First-principles data

Within DFT-PBEsol, SnGeTe2 (P4/mmm) is found to have a mean atomic volume of 28.5 A^3/atom.
GeSi2N4 (Pm) was studied in DFT (LDA), where its E_form equals -1.10 eV per atom.
As at the P position in a sheet of PbPTe3 (1 out of 6) was studied in HSE06@PBE, where its calculated width of the largest electronic gap close to EF equals 1.541 eV and its calculated energy gap between occupied and unoccupied states equals 1.541 eV.
A thin (100)-oriented layer of GaAlN2 (~10 Å slab cut parallel to {11-20} of the hexagonal parent structure, with Sb occupying the outermost Al sites) was studied in DFT-PBE, where its electron affinity (EA) equals 2.93 eV.
Within PW91, a (11-20)-oriented In2CO surface (P3m1) (film 3.7 angstroms in thickness) is found to have an ionization potential (IP) of 5.11 eV.
Within PBE+D3(BJ), an isolated sheet of Mg2H2O3 (P-3m1) (3 layers thick) is found to have an ionization potential (IP) of 3.79 eV.
orthorhombic NaO4Cl (Cmcm) was studied in GW (G0W0 from PBE), where its calculated energy band gap equals 9.18 eV.
An isolated sheet of As2Se3 (C2/m) (1 ML) was studied in r²SCAN+rVV10, where its ionization potential (IP) equals 5.29 eV.
Within SCAN, a (111)-oriented LiGa3 surface (Pm-3m) (film 9.3 angstroms in thickness) (remark: doubtful) is found to have a DOS near EF (about ±0.2 eV) of 0.341 states/eV per atom.
Within DFT-PBEsol, neutral H at an interstitial site in Y5Pb3 (P63/mcm) (supercell of 32 atoms, under lead-rich conditions) is found to have a formation enthalpy of -0.80 eV.
Al at the Si position in ZnSiN2 (R3m) (1 out of 7) was studied in rev-vdW-DF2, where its calculated width of the largest electronic gap close to EF equals 1.112 eV and its calculated energy gap between occupied and unoccupied states equals 0.000 eV.
a (100)-oriented BaClBr surface (P4/nmm) (film 9.9 angstroms in thickness) was studied in rev-vdW-DF2, where its ionization potential (IP) equals 6.90 eV.
delta′-LiAl3 (Pm-3m) was studied in DFT-PBE, where its mean atomic volume equals 16.3 A^3/atom.
Within DFT-r2SCAN, a (11-20)-oriented WCo surface (P-6m2) (film 4.0 angstroms in thickness) is found to have a DOS near EF (about ±0.2 eV) of 0.660 states/eV per atom, a spin polarization P close to the Fermi level of 17.41 % and a largest single-site spin moment (m_max) of 1.641 μ_B.
ScInO3 (R32) was studied in DFT-PBEsol, where its G_VRH equals 69.95 GPa, its Young's modulus E in the Hill approximation equals 185.4 GPa, its C11 equals 294.7 GPa, its C12 equals 154.4 GPa, its C13 equals 120.5 GPa and its C33 equals 234.8 GPa.
Within DFT (LDA), L12 ScAl3 is found to have a DOS near EF (about ±0.2 eV) of 0.328 states/eV per atom and a mean Fermi speed of 7.149 10⁵ m/s.